First-principles data

* CaMg2Hf9N3 in #164: SevenNet-0 (machine-learned potential) bulk modulus 151 GPa
* Mg2Cd4SSe5 in #1: DFT-r2SCAN bulk modulus 53 GPa
* RuNiCuAl2 in #107: PET-OMat-S (machine-learned potential) bulk modulus 162 GPa
* ordered InAs0.25Sb0.75 in #12: DFT-PBEsol bulk modulus 59 GPa
* Au2In3Sb in #115: DFT-HSE06 bulk modulus 68 GPa
* Ta2Mo in #129: SevenNet-l3i5 (machine-learned potential) bulk modulus 204 GPa
* ordered Mg0.75Cd0.25S in #215: DFT-r2SCAN bulk modulus 60 GPa
* NbCoNi3Ag in #160: DFT (LDA) bulk modulus 247 GPa
* Zr2NbCo4Ge4 in #44: SevenNet-0 (machine-learned potential) bulk modulus 154 GPa
* Rb2OsO4 in #121: DFT-HSE06 bulk modulus 15 GPa
* Zr2ZnN in #63: DFT-PBEsol bulk modulus 153 GPa
* ScGeNbO6 in P42nm: MACE-MPA-0 (machine-learned potential) bulk modulus 179 GPa
* HfRuNiZn in #47: HSE12 bulk modulus 183 GPa
* HfRuFeGa in #216: SevenNet-l3i5 (machine-learned potential) bulk modulus 144 GPa
* CaYPS in #160: DFT-PBEsol bulk modulus 71 GPa
* AuGaSe2 in #121: PET-OMAD-S (machine-learned potential) bulk modulus 30 GPa
* Nb4CrFeB4 in #83: DFT (LDA) bulk modulus 283 GPa
* IrPdNi2Si2 in #99: DFT-r2SCAN bulk modulus 235 GPa
* MgPb2Sn3Te6 in #12: DFT-PBEsol bulk modulus 46 GPa
* Ag7Cu2 in #12: EAM (force field) bulk modulus 110 GPa
* ZrVN2 in P3m1: DFT-PBEsol bulk modulus 268 GPa
* Ni6Zn2N in #225: DFT-PBEsol bulk modulus 210 GPa
* HfVZrCrN4 in #25: DFT-HSE06 bulk modulus 238 GPa
* In4SiCS2 in I-42m: PBEsol+D3 bulk modulus 71 GPa
* La2Sc4Ge3O2 in #139: DFT-PBEsol bulk modulus 87 GPa
* ordered Mg0.5Cd0.5Se0.5Te0.5 in #24: MACE-MPA-0+D3(BJ) (machine-learned potential) bulk modulus 43 GPa
* Mg6PtGa2 in #189: PET-OMat-S (machine-learned potential) bulk modulus 54 GPa
* TaFeGe in #189: SevenNet-0 (machine-learned potential) bulk modulus 192 GPa
* CoPt2Cu2 in #166: MACE-MPA-0 (machine-learned potential) bulk modulus 200 GPa
* Ti2VO6 in #58: DFT-PBEsol bulk modulus 153 GPa
* Mn4Cr3Ru in #47: SevenNet-l3i5 (machine-learned potential) (remark: doubtful: the cell is unstable against strain in DFT) bulk modulus 167 GPa
* Ni8Cu3 in #12: EAM (force field) bulk modulus 165 GPa